Q: What does r2SCAN ΔSCF on r2SCAN+rVV10 geometries give for an O atom (bonded to H and C; donating an H bond to O) of intact adsorbed hexafluoroacetylacetone (enol) on amorphous Al$_2$O$_3$ with 7.2 F atoms/nm² (0.90 nm⁻² coverage) (remark: not checked against measurements; one small patch, and a learned potential made the glass; the surface is metastable, as it has a lower form)?
A: The O 1s CLS relative to the O bonded to H and C in gas-phase hexafluoroacetylacetone (Hhfac) is 0.14 eV, the initial-state part of the O 1s shift (relative to O bonded to H and C in gaseous Hhfac) is 1.25 eV and the final-state (screening) part of the O 1s shift (relative to O bonded to H and C in gaseous Hhfac) is -1.11 eV.

Q: What does DFT-r2SCAN give for an O atom (bonded to 1 In, 1 Ga and 2 Zn; 3.02 Å from the defect) at an O vacancy with one H 2.1 Å away (charge -1; as H on metal; the missing O was bonded to 1 Ga and 2 Zn; the metals nearest to the vacant site are Ga at 1.5 Å, Zn at 1.6 Å, Zn at 1.9 Å, Ga at 3.3 Å and Zn at 3.4 Å) in amorphous InGaZnO_x (In/Ga/Zn molar ratio 1/1/4) (remark: such values missed their lab check; a learned potential made the glass; it may ionize in a larger cell; metals trap two of the electrons, and in HSE06 such forms are almost never as stable as charge +1)?
A: The C_Q(¹⁷O) is -1.90 MHz and the quadrupolar asymmetry is 0.67.